r2SCAN ΔSCF on r2SCAN+rVV10 geometries gives an O atom (bonded to C, and to Ti of the surface; one of 2 alike) of intact adsorbed RuCpEt(CO)2 on clean (100) surface of TiN (adsorbed at an areal density of 0.86/nm²) (remark: not checked against measurements) a core-level O 1s binding-energy shift (relative to O bonded to C in gaseous RuCpEt(CO)2, after adding the adsorbate-free surface's work function) of -3.94 eV, an initial-state part of the O 1s shift (relative to O bonded to C in gaseous RuCpEt(CO)2, after adding the adsorbate-free surface's work function) of -1.48 eV and a final-state (screening) part of the O 1s shift (relative to O bonded to C in gaseous RuCpEt(CO)2, after adding the adsorbate-free surface's work function) of -2.46 eV.

DFT-PBEsol gives Na-Al co-doped wurtzite ZnO with 8.33% Na and 8.33% Al on the cation sites (σ = 0, Zn$_{40}$Na$_4$Al$_4$O$_{48}$ SQS (one configuration), homogeneous P reversal, wurtzite → h-BN-like → inverted wurtzite) (remark: the same calculation in r2SCAN+rVV10 missed its lab check; real films switch at far lower fields) a forward intrinsic coercive field (maximum-slope estimate from the switching path) of 16.0 MV/cm and an E$_c$ (intrinsic, max. path slope, backward) of 16.4 MV/cm.

r2SCAN with HSE06 band edges gives Pb$_{Si}$ in zircon-type ZrSiO$_4$ (each chemical potential set to the energy per atom of the pure element) (remark: not converged with the cell's size; not checked against measurements) a formation energy with the Fermi level at midgap of 9.46 eV and an equilibrium charge state for a mid-gap Fermi level of 0.00 e.

r2SCAN on HSE06 geometries predicts that Au$_{Al}$ in aluminium nitride (charge -1, spin 1/2, about C3v symmetry, nucleus: N with 4 Al at 1.91 Å, 3.05 Å from the atom with the most spin) has a ¹⁴N quadrupole coupling constant e²qQ/h of 0.21 MHz and an atomic spin population (Voronoi partitioning) of 0.043 electrons.

rev-vdW-DF2 on r2SCAN+rVV10 geometries gives the reaction Si-O + NH3 → Si-NH2 + H-O of one molecule with one Si-O bond in BSG (Si$_{30}$B$_8$O$_{72}$, B:Si = 4:15) (averaged over 3 representative bonds) (remark: barely checked against measurements; the glass is a bond-switching model; probably about 0.2 eV too low, to judge by coupled cluster on molecules; at some sites it includes the molecule's move from another atom, where it may react more easily) an E$_a$ (from the molecule's lowest state next to the bond) of 1.93 eV.

r2SCAN+rVV10 predicts that Y/V co-substituted Pca2₁ Hf$_{0.5}$Zr$_{0.5}$O$_2$ (Y on 9.38% of cation sites, V on 9.38% of cation sites) (σ = 0, single SQS configuration, Hf$_{13}$Zr$_{13}$Y$_3$V$_3$O$_{64}$) (remark: the polar phase is strongly distorted) has a cell volume divided by the number of cation sites of 34.12 Å³ and an average polar distortion amplitude per anion, measured from the fluorite positions of 0.185 Å.

PBEsol ΔSCF on r2SCAN+rVV10 geometries predicts that an N atom (in a molecule with no bond to the surface; bonded to 2 C and Si; accepting an H bond from O) of intact adsorbed SiH3(NiPr2) on amorphous Al$_2$O$_3$ with 7.2 OH groups/nm² (adsorbed at an areal density of 0.90/nm²) (remark: not checked against measurements; one small patch, and a learned potential made the glass; the surface is metastable, as it has a lower form) has a N 1s core-level shift with respect to gaseous SiH$_3$(NiPr$_2$) (its N bound to 2 C and Si) of -0.03 eV.

LAK on r2SCAN geometries gives SiGe (F-43m) with O on 3.12% of the Ge sites (7.3×10²⁰ cm⁻³) (ordered alloy, periodic array of neutral dopants, at the undoped r2SCAN lattice, site symmetry mm2, no spin-orbit coupling) (remark: not checked against measurements) a conduction-band velocity normalised to the undoped value, after correction for supercell folding, at the energy to which one electron per dopant would fill the band of 0.93, an unfolded CB spectral weight at E$_F$ assuming 1 e⁻ per dopant of 68 %, an oxygen admixture in the conduction band at the level reached if each dopant gave one electron of 1.9 % and a host CB weight on the substitution site before doping (at E$_F$ for one electron per dopant) of 1.7 %.

DFT-HSE06 predicts that the (Cu$_{i}$ + Sn$_{Hf}$) complex in monoclinic hafnium(IV) oxide (P2$_1$/c) (charge 0, spin 1/2, about C1 symmetry, nucleus: Hf with 7 O at 2.02 to 2.26 Å, 3.91 Å from the atom with the most spin) (remark: hardly checked against measurements for such a metal; this charge is never the stable one; the isotropic part lacks core polarization) has a ¹⁷⁷Hf Fermi contact hyperfine interaction of 7.63 MHz and a ¹⁷⁷Hf anisotropic hyperfine parameter b (A∥ = a + 2b) of 0.87 MHz.

DFT-PBEsol gives an anatase TiO$_2$ supercell of 16 formula units with 2 Ti replaced by Nd and 1 O vacancy (lowest-energy configuration in the search, zero-stress geometry, symmetry P1, a ≤ b along the parent anatase axes, single-domain crystal at constant strain, 0 K) (remark: the same calculation in r2SCAN+rVV10 missed its lab check; the anatase cell is partly reconstructed; functionals give different space groups; the cell is polar, so this may be a frozen ferroelectric's response) a second-largest principal static dielectric constant of 42.2 and a largest eigenvalue of the static dielectric tensor of 63.1.

RPBE//r2SCAN+rVV10 predicts that the reaction O-H* + Zr(NMe2)4 → O-Zr(NMe2)3* + HNMe2 (first ligand exchange) on anatase TiO$_2$(001) surface hydroxylated with 4.7 singly coordinated (terminal) OH per nm² (1.28 nm² simulation cell) (remark: not checked against measurements; other bonds change too) has an E$_{rxn}$ (separated products vs. separated reactants) of -1.41 eV, a ΔE$_{rxn}$ from the separated reactants to the adsorbed products, prior to desorption of -1.26 eV and an E$_{des}$ of the gaseous product of -0.14 eV.

optB86b-vdW on r2SCAN geometries predicts that vacancy-mediated Bi diffusion in molybdenum monocarbide (P$\bar{6}$m2) (substitutional on the Mo site, paired with V_Mo) (remark: not checked against measurements; activation energies built on it missed their lab check) has an activation energy for migration in three dimensions of 3.72 eV and a peak energy of the highest impurity–vacancy exchange step, measured from the most strongly bound impurity–vacancy pair of 1.57 eV.

LAK on r2SCAN geometries predicts that an O atom (bonded to 4 Zn; 2.62 Å from the defect) at an O vacancy holding two H (charge 0; as two H on metals; the missing O was bonded to 1 In and 3 Zn; nearest metals Zn at 1.8 Å, In at 1.8 Å, Zn at 2.2 Å, Zn at 2.7 Å and In at 3.2 Å) in a-In-Zn-O (cation ratio In:Zn = 1:2) (remark: such values missed their lab check; a learned potential made the glass) has a NQCC C_Q for ¹⁷O of -1.67 MHz.

DFT-r2SCAN gives the (Va$_{Ga}$ + Fe$_{Ga}$) complex in gallium mononitride (spin state with total moment 2 μB for defect charge 0 and 3 μB for defect charge -1) (remark: the spin is unsure; may be a broken-symmetry spin state; from an extrapolated curve; such barriers missed their lab check, and real ones can be far lower) an electron capture barrier E$_b$ (classical, CCD, initial charge state q = 0) of 1.00 eV.

LAK on r2SCAN geometries predicts that an O atom (bonded to 2 Ga and 1 Zn; 2.84 Å from the defect) at an O vacancy holding one H (charge +1; as H on metal; the missing O was bonded to 1 In, 1 Ga and 1 Zn; nearest metals Ga at 1.9 Å, Zn at 1.9 Å, In at 2.2 Å, Ga at 3.5 Å and Ga at 3.5 Å) in amorphous InGaZnO4 (cooled at 3 K/ps) (remark: such values missed their lab check; a learned potential made the glass) has a NQCC C_Q for ¹⁷O of 4.93 MHz.

HSE06 on r2SCAN+rVV10 geometries gives the P21/c monoclinic phase of ZrO$_2$ with Sc dopants at 12.5% of cation sites and charge-neutralizing O vacancies at 3.12% of sites (polar-phase (001) in-plane lattice, ε$_∥$ = 0%, this phase in its lowest-energy epitaxial orientation, single quasirandom Zr$_{28}$Sc$_4$O$_{62}$ supercell) (remark: not checked against measurements) a calculated energy gap (counting any defect levels) of 5.04 eV.

ωB97M-V//ωB97X-D3(BJ) predicts that the SbCl(NiPr$_2$)⁺ + Cl dissociation pathway of isolated SbCl$_2$(NiPr$_2$)⁺ (remark: not checked against measurements; the ion is at best metastable) has a reaction energy for dissociation at 0 K of 2.41 eV.

LAK on r2SCAN geometries gives an O atom (bonded to 1 In and 3 Zn at 1.88 to 2.15 Å) in a-In-Zn-O (cation ratio In:Zn = 1:5) (pristine, quenched model 4) (remark: such values missed their lab check; a learned potential made the glass; the sign means little, as η is near 1) a NQCC C_Q for ¹⁷O of 1.88 MHz.

r2SCAN+rVV10 predicts that monoclinic (P21/c) Hf0.5Zr0.5O2 with Ge on 6.25% of the cation sites and Ti on 6.25% of the cation sites (stress-free, one quasi-random Hf14Zr14Ge2Ti2O64 cell) has a mean interatomic distance from Ti to its bonded neighbors of 2.001 Å.

DFT-PBEsol predicts that germanium atoms randomly occupying aluminum lattice sites in nickel monoaluminide (Pm$\bar{3}$m) (defect-to-lattice-site ratio 25.0:100, corresponding to 50% of the aluminum positions) has a ρ$_{calc}$ of 7.49 g/cm³ and a relative volume difference from the pristine crystal with the same number of sites (uncertain by 0.5 percentage points or more) of 3.0 %.

transition-state theory on r2SCAN+rVV10 predicts that Mn/Pt(100), single adatom at a close-packed step (remark: this method missed its lab check on barriers) has a hopping rate per path along the step edge, at its foot, at 25 °C of 1000 s⁻¹, a hopping rate per path along the step edge, at its foot, at 100 °C of 89000 s⁻¹, a hopping rate per path along the step edge, at its foot, at 250 °C of 1.5e+07 s⁻¹ and a hopping rate per path along the step edge, at its foot, at 400 °C of 2.5e+08 s⁻¹.

r2SCAN on HSE06 geometries gives Au on Si's site next to interstitial Li in diamond cubic Si (Fd-3m) (charge 0, spin 1, about C3v symmetry, nucleus: Au with 4 Si at 2.36 to 2.45 Å and 1 Li at 2.48 Å, part of the defect and with the most spin) (remark: transition-metal guests' couplings missed their lab check; the ground state is unsure; the orbital term is left out, and may be large) an A$_{iso}$(¹⁹⁷Au) of -30.6 MHz and a gold-197 anisotropic hf parameter b (A∥ = a + 2b) of -7.91 MHz.

RPBE//r2SCAN+rVV10 gives the reaction SiH2Cl2 → SiH2Cl* + Cl* (dissociative adsorption) on bare wurtzite ZnO(10-10) (computational cell spanning 1.34 nm^2) (remark: not checked against measurements; includes a rearrangement of the surface) a binding energy of the reactant to the surface (negative if bound) of -1.56 eV.

DFT-PBEsol gives polar orthorhombic (Pca21) Hf0.5Zr0.5O2 with Ba on 6.25% of the cation sites and W on 6.25% of the cation sites (stress-free, one quasi-random Hf14Zr14Ba2W2O64 cell, single domain, axis 1 the long one and 3 along the polarization as counted from fluorite) (remark: not checked against measurements; uncertain, as one strain is very soft) a 33 component of the piezoelectric strain tensor d of -3.3 pm/V, a 31 component of the piezoelectric strain tensor d of -7.5 pm/V, a 32 component of the piezoelectric strain tensor d of -1.0 pm/V, a 15 component of the piezoelectric strain tensor d of -4.2 pm/V and a 24 component of the piezoelectric strain tensor d of 10.3 pm/V.